First-principles data

DFT (PBEsol) run on CoCr3 (space group Cmcm, no. 63) (remark: doubtful) finished: B0 = 245 GPa
SevenNet-l3i5 (machine-learned potential) run on Co3NiRu (space group Cmcm, no. 63) finished: B0 = 234 GPa
PET-OMat-S (machine-learned potential) run on Al3Co3GaIr (space group Pmmm, no. 47) finished: B0 = 184 GPa
MACE-MPA-0 (machine-learned potential) run on GeNi3Si2Ti3 (space group P-62m, no. 189) finished: B0 = 149 GPa
DFT (r2SCAN) run on ordered Ni3Si0.5Ge0.5 (space group Fm-3m, no. 225) finished: B0 = 225 GPa
SevenNet-l3i5 (machine-learned potential) run on Sb5ScY4 (space group I4/m, no. 87) finished: B0 = 61 GPa
r²SCAN+D3(BJ) run on BiScSe3 (space group Cm, no. 8) finished: B0 = 36 GPa
MACE-MPA-0 (machine-learned potential) run on K8Na4P2BiSb (space group Imm2) finished: B0 = 14 GPa
PET-OMAD-S+D3(BJ) (machine-learned potential) run on SnZnTe2 (space group P63mc) finished: B0 = 33 GPa
DFT (PBEsol) run on K2MgGeS4 (space group I-42m) finished: B0 = 29 GPa
Stillinger-Weber (force field) run on ordered Cd0.8Zn0.2Se0.4S0.4Te0.2 (space group C2, no. 5) finished: B0 = 58 GPa
PET-MAD-S 1.6 (machine-learned potential) run on LaRh2Zn5 (space group Immm, no. 71) finished: B0 = 81 GPa
DFT (r2SCAN) run on CoIr4 (space group R-3m, no. 166) finished: B0 = 336 GPa
SevenNet-0 (machine-learned potential) run on TaAgPt3 (space group Cm) finished: B0 = 210 GPa
MACE-MPA-0 (machine-learned potential) run on NiAsO4 (space group I41md) (remark: doubtful: the cell is unstable against strain in DFT) finished: B0 = 168 GPa
PET-MAD-S 1.6 (machine-learned potential) run on ordered AgSe0.5S1.5 (space group Cc, no. 9) finished: B0 = 31 GPa
PET-MAD-S 1.6 (machine-learned potential) run on Ba2Br2CNP (space group Cm, no. 8) (remark: doubtful: it relaxed to a cell whose proportions differ from the given one's by over 8%) finished: B0 = 26 GPa
DFT (PBEsol) run on ordered Y2Co2In0.5Ga0.5 (space group P4/m, no. 83) finished: B0 = 93 GPa
PET-OMat-S (machine-learned potential) run on Co2Y3Zn (space group P4/mmm, no. 123) finished: B0 = 69 GPa
hybrid DFT (HSE06) run on Cu4LaS4Te4Y3 (space group P1, no. 1) finished: B0 = 66 GPa
hybrid DFT (HSE06) run on Ga2SiTe (space group I-42d, no. 122) finished: B0 = 57 GPa
DFT (PBEsol) run on CHf2S (space group R3m, no. 160) finished: B0 = 190 GPa
DFT (PBEsol) run on Ag7Cu3 (space group P4mm) finished: B0 = 130 GPa
DFT (PBEsol) run on SrFe2O6 (space group P-31m) (remark: not the ground state) finished: B0 = 113 GPa
DFT (PBEsol) run on AlAsC2Nb4 (space group P-6m2, no. 187) finished: B0 = 196 GPa
EAM (force field) run on CoFe4NiPd2 (space group P4mm, no. 99) (remark: doubtful: it relaxed to a cell whose proportions differ from the given one's by over 8%) finished: B0 = 162 GPa
hybrid DFT (HSE06) run on ordered Cs0.5Rb0.5AuS2 (space group P4/m, no. 83) finished: B0 = 24 GPa
MACE-MPA-0+D3(BJ) (machine-learned potential) run on AgAlCuS4Tl (space group I-4, no. 82) finished: B0 = 67 GPa
DFT (PBEsol) run on Au2Pd8Te (space group C2/m, no. 12) finished: B0 = 185 GPa
MACE-MPA-0 (machine-learned potential) run on Z-phase CrNTa (space group P4/nmm, no. 129) finished: B0 = 268 GPa
DFT (PBEsol) run on Bi3InPd4 (space group Imm2, no. 44) finished: B0 = 105 GPa
DFT (PBEsol) run on Hf5Fe4Pd (space group P4/mmm) finished: B0 = 182 GPa